4H-silicon carbide in P6₃mc, F_C defect, 4H phase, 1×10²⁰ cm⁻³ of off-center F_C(h) in the -1 charge state, without electron-phonon scattering
functional: PBEsol (partly with r2SCAN force constants) + T-matrix and Boltzmann transport
remark: the same calculation in r2SCAN missed its lab check on dopants that give free carriers; the defect's scattering is probably a little low; from a small supercell, whose images affect the defect strongly
κ_L (⊥ c, 300 K): 153 W m-1 K-1
κ_L ∥ c at 300 K: 134 W m-1 K-1

bare TiSi₂ (001) substrate (C54 phase), O atom (bonded to C, and to Si and Ti of the surface) of intact adsorbed CoCp(CO)2, 0.64 nm⁻² coverage
functional: r2SCAN ΔSCF on r2SCAN+rVV10 geometries
remark: its lab check passed, but had no case like this; the thin slab distorts; the surface is metastable, as it has a lower form; at best metastable, as a reacted form is lower; a bond of the surface opens
oxygen 1s electron binding energy below the Fermi level after calibration against a single experimental peak: 531.68 eV